With PBE+D3(BJ), we obtain for Ba2AgSb (Fm-3m) (+1% biaxial strain in the (110) plane, other dimensions held) a lowest Γ-point phonon frequency excluding acoustic modes (imaginary reported as negative) of 57.33 cm-1.
Calculations on BiKO$_{6}$Zr$_{2}$ (P4/mmm) with DFT (PBEsol) yield an E$_{form}$ of -2.6 eV/atom.
Calculations on C$_{2}$N$_{3}$Nb$_{2}$W$_{3}$ (P-6m2) (under biaxial strain of -2% in the (0001) plane) with MACE-MPA-0 (machine-learned potential) yield an energy relative to the unstrained structure of 19.13 meV per atom and a mean in-plane stress (negative in compression) of -16.13 GPa.
Calculations on GeSi2O6 (C2) (+2.4% uniaxial strain along [001], other dimensions held) with HSE06@PBE yield a calculated minimum vertical band gap of 6.810 eV.